Computed values

Task: estimate the an optimally tuned hybrid with spin-orbit coupling result for 15R-zinc monosulfide.
Answer: calculated energy band gap 4.17 eV
When ZnS (phase not stated) is measured, the band gap is 3.6 eV (bulk).

Q: What does HSE06 give for P3 Rb1 Si2 [C2/c]?
A: The calculated energy band gap is 1.67 eV.

Task: estimate the HSE06 result for Ge2 Mg1 O5 [Cmcm].
Answer: calculated energy band gap 4.44 eV

Task: estimate the r2SCAN result for S11 V9 [C2/m].
Answer: calculated energy band gap 0.00 eV

Task: estimate the DD-r²SCANH with spin-orbit coupling result for Ca3 H9 La1 [P3m1].
Answer: calculated energy band gap 2.75 eV

Task: estimate the r²SCAN+U result for Al3 Cr4 Mn1 O12 [P-1].
Answer: calculated energy band gap 1.10 eV

Q: What does r2SCAN give for ordered BaHf0.5Zr0.5N2 [Pmma]?
A: The calculated energy band gap is 1.51 eV.

Q: What does HSE06 give for As4 K4 Pd1 Pt1 [C2/m]?
A: The calculated energy band gap is 1.21 eV.